Computed values

1. Br/Ge(111) at a coverage of one Br on every top-layer Ge atom, etch step (*Ge)3GeBr + H(g) → (*Ge)2GeHBr + *Ge• (H• breaking the Ge-Ge back bond), 1.25 nm² slab model: r²SCAN+rVV10 (remark: the saddle may be that of another motion) zero-point energy term ΔZPE in the reaction barrier from the adsorbed state 0.02 eV, ΔZPE (separated reactants → TS) 0.05 eV
2. bare Co(0001) facet, reaction SiH2Cl* → SiH2* + Cl* (further dissociation; following SiH2Cl2 → SiH2Cl* + Cl*; the grafted Si is bonded to three Co of the surface), lateral cell area of 0.84 nm²: r²SCAN+rVV10 change in activation barrier due to zero-point energy 0.00 eV, ZPE correction to the reaction energy 0.00 eV
3. hydroxylated Al2O3(0001) of the α phase, with 15.3 bridging OH groups per nm², reaction O-H* + Pt(acac)2 → O-Pt(acac)* + Hacac (first ligand exchange), lateral cell size 1.37 nm²: r²SCAN+rVV10 vibrational zero-point contribution to the energy barrier from the adsorbed state -0.12 eV, ΔZPE (separated reactants → transition state) -0.12 eV, ZPE correction to the pre-reaction adsorption energy 0.00 eV, ΔZPE (separated reactants → separated products) -0.04 eV